Within BEEF-vdW on rev-vdW-DF2 geometries, an ordered monolayer of the carboxylic acid C12H24O2 (R-COOH → RCOO* + ½ H2, R = undecyl) on bare (110)-oriented NiAl surface (remark: this kind of calculation missed its lab check) is found to have a packing density with the lower energy per molecule (3.46 vs. 4.33) of 4.33 molecules/nm².
An ordered monolayer of the carboxylic acid C7H6O2 (R-COOH → RCOO* + H*, R = phenyl, H* on a surface anion) on bare tetragonal SrTiO3(001), SrO-ended was studied in BEEF-vdW on rev-vdW-DF2 geometries (remark: this kind of calculation missed its lab check), where its packing density with the lowest energy per molecule among 2.2, 3.3 and 4.95 equals 2.20 molecules/nm².
Within r²SCAN+rVV10 on rev-vdW-DF2 geometries, an ordered monolayer of the thiol C11H24OS (R-SH → RS* + ½ H2, R = 11-hydroxyundecyl) on clean Ir(111) (remark: this kind of calculation missed its lab check) is found to have a packing density with the lowest energy per molecule among 3.93, 4.49 and 5.24 of 3.93 molecules/nm².
Within BEEF-vdW on rev-vdW-DF2 geometries, an ordered monolayer of the thiol C6HF5S (R-SH → RS* + ½ H2, R = pentafluorophenyl) on clean Ni(111) (remark: this kind of calculation missed its lab check; at one density or more, a lower structure may have been missed) is found to have a packing density with the lowest energy per molecule among 2.75, 3.21 and 3.85 of 3.85 molecules/nm².
Within BEEF-vdW on rev-vdW-DF2 geometries, an ordered monolayer of the thiol C11H24OS (R-SH → RS* + H*, R = 11-hydroxyundecyl, H* on a surface anion) on bare wurtzite ZnO(10-10) (remark: this kind of calculation missed its lab check) is found to have a packing density with the lowest energy per molecule among 2.98, 3.98 and 4.47 of 2.98 molecules/nm².
An ordered monolayer of the phosphonic acid C7H9O3P (R-PO(OH)2 → RPO3H* + H*, R = benzyl, H* on a surface anion) on bare α-Al2O3(0001) slab was studied in optB88-vdW on rev-vdW-DF2 geometries (remark: this kind of calculation missed its lab check; at one density or more, protons moved, so the layer isn't quite the equation's product; at one density or more, the molecules pull a cation off the surface, and may etch it; at one density or more, includes a rearrangement of the surface), where its packing density with the lowest energy per molecule among 2.56, 3.41 and 5.11 equals 2.56 molecules/nm².
An ordered monolayer of the carboxylic acid C13H23F3O2 (R-COOH → RCOO* + ½ H2, R = 12,12,12-trifluorododecyl) on bare RuAl(110) was studied in BEEF-vdW on rev-vdW-DF2 geometries (remark: this kind of calculation missed its lab check; r2SCAN+rVV10's magnetism here may be an artefact), where its packing density with the lower energy per molecule (3.19 vs. 3.99) equals 3.99 molecules/nm².
Within r²SCAN+rVV10 on rev-vdW-DF2 geometries, an ordered monolayer of the carboxylic acid C9H18O2 (R-COOH → RCOO* + H*, R = octyl, H* on a surface anion) on bare (100)-oriented MgO surface (remark: this kind of calculation missed its lab check) is found to have a packing density with the lowest energy per molecule among 3.25, 3.79 and 4.55 of 4.55 molecules/nm².
Within optB88-vdW on rev-vdW-DF2 geometries, an ordered monolayer of the amine C8H19N (R-NH2 → RNH2*, R = octyl) on bare (100)-oriented TiC surface (remark: this kind of calculation missed its lab check) is found to have a packing density with the lowest energy per molecule among 3.57, 4.29 and 5.36 of 3.57 molecules/nm².
An ordered monolayer of the sulfonic acid C10H5F17O3S (R-SO3H → RSO3* + H*, R = 1H,1H,2H,2H-perfluorodecyl, H* on a surface anion) on pristine (110) surface of rutile SnO2 was studied in rev-vdW-DF2 (remark: this kind of calculation missed its lab check; sensitive to the slab's thickness), where its packing density with the lowest energy per molecule among 1.86, 2.33 and 3.11 equals 2.33 molecules/nm².